DFT results

RbTlCdO2 (space group C2/m, monoclinic) / r2SCAN+rVV10 shifted to the HSE06 gap / refractive index at 589 nm (at 31° from c) 2.18 / refractive index at 589 nm (along b) 2.32 / refractive index at 589 nm (at 56° from a) 2.41
Cs3LuAs2 (space group Ibam, orthorhombic) / r2SCAN+rVV10 shifted to the HSE06 gap / refractive index at 589 nm (along a) 2.96 / refractive index at 589 nm (along b) 2.81 / refractive index at 589 nm (along c) 2.78
Li3Ca2MoO6 (space group C2/m, monoclinic) / r2SCAN+U shifted to the HSE06 gap / refractive index at 589 nm (at 27° from c) 2.02 / refractive index at 589 nm (at 50° from b) 2.05 / refractive index at 589 nm (at 46° from b) 2.09
V2O3(OH) (space group Pm, monoclinic) / r2SCAN+U shifted to the HSE06 gap / refractive index at 589 nm (at 35° from c) 3.30 / refractive index at 589 nm (along b) 3.68 / refractive index at 589 nm (at 38° from a) 3.87
GeB2S4 (space group Cccm, orthorhombic) / r2SCAN shifted to the HSE06 gap / refractive index at 589 nm (along a) 3.04 / refractive index at 589 nm (along b) 3.25 / refractive index at 589 nm (along c) 3.22
SrAs2O4 (space group C2/m, monoclinic) / r2SCAN+rVV10 shifted to the HSE06 gap / refractive index at 589 nm (along a) 1.83 / refractive index at 589 nm (perpendicular to the ab plane) 1.87 / refractive index at 589 nm (along b) 2.10
alpha-lanthanum metaborate / r2SCAN shifted to the HSE06 gap / refractive index at 589 nm (at 10° from c) 1.67 / refractive index at 589 nm (at 48° from a) 1.74 / refractive index at 589 nm (along b) 1.75; vs experimental value: refractive index 1.769 (monoclinic, single crystal, at 589 nm, middle principal value)
C14H20O2 (space group P-1, triclinic) / r2SCAN+rVV10 shifted to the HSE06 gap / refractive index at 589 nm (at 45° from a) 1.55 / refractive index at 589 nm (at 40° from b) 1.75 / refractive index at 589 nm (at 39° from c) 1.85
GdNHBr (space group P63mc, hexagonal) / r2SCAN+rVV10 shifted to the HSE06 gap / refractive index at 589 nm (across c) 2.11 / refractive index at 589 nm (along c) 1.99
LiAc2WO6 (space group P21/c) / r2SCAN+U shifted to the HSE06 gap / refractive index at 589 nm (along b) 2.22 / refractive index at 589 nm (at 7° from a) 2.30 / refractive index at 589 nm (nearly perpendicular to the ab plane) 2.49
Rb5CmO4 (space group Pmmn) / r2SCAN+rVV10 shifted to the HSE06 gap / refractive index at 589 nm (along a) 1.78 / refractive index at 589 nm (along b) 1.78 / refractive index at 589 nm (along c) 1.76
Li3Ca2NbO6 (space group C2/m, monoclinic) / r2SCAN shifted to the HSE06 gap / refractive index at 589 nm (nearly perpendicular to the ab plane) 1.89 / refractive index at 589 nm (at 7° from a) 1.94 / refractive index at 589 nm (along b) 1.96